Simulation summary

rhombohedral Bi2 Ge1 Te4 [R3m]
functional: r²SCAN
remark: doubtful: it includes the strain energy of another functional's geometry
E_f: -0.17 eV per atom
expt.: Bi2 Ge1 Te4 (R-3m): formation enthalpy -114 kJ/mol

rhombohedral cadmium indium aluminum oxide CdInAlO₄ [R3m]
functional: PBE
E_f: -1.87 eV per atom